DFT results

Formula; Symmetry; Theory; Result
NpSb3S6; P2_1/m; r2SCAN+rVV10; "nearest-neighbour bond length d(Sb–S) 2.46 Å; nearest-neighbour bond length d(Np–S) 2.84 Å"
Ba2Mg6In3; P-62m; r²SCAN; "nearest-neighbour bond length d(Mg–In) 2.90 Å; nearest-neighbour bond length d(Ba–In) 3.71 Å"
Tl5Cu14Se10; C2/m; r²SCAN; "nearest-neighbour bond length d(Cu–Se) 2.36 Å; nearest-neighbour bond length d(Tl–Se) 3.23 Å"
Ca3Pd4Ge2; C2/m; r²SCAN; "nearest-neighbour bond length d(Pd–Ge) 2.55 Å; nearest-neighbour bond length d(Ca–Pd) 2.96 Å"
Sc4N2Se3; C2/m; r²SCAN; "nearest-neighbour bond length d(Sc–N) 1.99 Å; nearest-neighbour bond length d(Sc–Se) 2.66 Å"
RbRuO4; I4_1/a; r²SCAN; "nearest-neighbour bond length d(Ru–O) 1.72 Å; nearest-neighbour bond length d(Rb–O) 2.93 Å"
Pb3P4O13; P-1; r²SCAN; "nearest-neighbour bond length d(P–O) 1.49 Å; nearest-neighbour bond length d(Pb–O) 2.43 Å"
NaAg(NO2)2; Fdd2; r²SCAN; "nearest-neighbour bond length d(N–O) 1.25 Å; nearest-neighbour bond length d(Ag–N) 2.21 Å; nearest-neighbour bond length d(Na–O) 2.41 Å"
Y2PdGa; Amm2; r²SCAN; "nearest-neighbour bond length d(Pd–Ga) 2.79 Å; nearest-neighbour bond length d(Y–Ga) 2.99 Å; nearest-neighbour bond length d(Y–Pd) 3.01 Å"
YbTa2B6; P6/mmm; r²SCAN; "NN B–B separation 1.79 Å; nearest-neighbour bond length d(Ta–B) 2.42 Å; nearest-neighbour bond length d(Yb–B) 2.63 Å"
FePd6Al; Cmmm; r²SCAN; "nearest-neighbour bond length d(Pd–Al) 2.52 Å; nearest-neighbour bond length d(Fe–Pd) 2.57 Å"
SrTe3; P4/mmm; r2SCAN+rVV10; "nearest-neighbour bond length d(Sr–Te) 3.25 Å; NN Te–Te separation 3.25 Å"
K3Nd3US8; R-3m; r2SCAN+rVV10; "nearest-neighbour bond length d(U–S) 2.73 Å; nearest-neighbour bond length d(Nd–S) 2.84 Å; nearest-neighbour bond length d(K–S) 3.20 Å"
AgAu6; R-3; r²SCAN; "NN Au–Au separation 2.81 Å; NN Ag–Ag separation 2.82 Å"
Mo2CrSi6; C222; r²SCAN; "nearest-neighbour bond length d(Cr–Si) 2.49 Å; NN Si–Si separation 2.49 Å; nearest-neighbour bond length d(Mo–Si) 2.53 Å"
Pd3Ge; Immm; r²SCAN; nearest-neighbour bond length d(Pd–Ge) 2.45 Å
K3PaU2S6; C2/m; r2SCAN+rVV10; "nearest-neighbour bond length d(Pa–S) 2.78 Å; nearest-neighbour bond length d(U–S) 2.82 Å; nearest-neighbour bond length d(K–S) 3.14 Å"
InTe; C2/m; r2SCAN+rVV10; "NN In–In separation 2.83 Å; nearest-neighbour bond length d(In–Te) 2.89 Å"
Ti2Nb3Ge3; Cmcm; r²SCAN; "NN Ti–Ti separation 2.59 Å; nearest-neighbour bond length d(Nb–Ge) 2.62 Å"
RbCeZnS3; Cmcm; r2SCAN+rVV10; "nearest-neighbour bond length d(Zn–S) 2.30 Å; nearest-neighbour bond length d(Ce–S) 2.84 Å; nearest-neighbour bond length d(Rb–S) 3.36 Å"
CsLi2I3; Cmcm; r2SCAN+rVV10; "nearest-neighbour bond length d(Li–I) 2.68 Å; nearest-neighbour bond length d(Cs–I) 3.98 Å"
Mg2CuAu4; I4/mmm; r²SCAN; "nearest-neighbour bond length d(Cu–Au) 2.78 Å; nearest-neighbour bond length d(Mg–Au) 2.78 Å"
MgRuZn4; Immm; r²SCAN; "NN Zn–Zn separation 2.45 Å; nearest-neighbour bond length d(Mg–Ru) 2.71 Å"
Rh3Zn7; C2/m; r²SCAN; "nearest-neighbour bond length d(Rh–Zn) 2.52 Å; NN Zn–Zn separation 2.58 Å"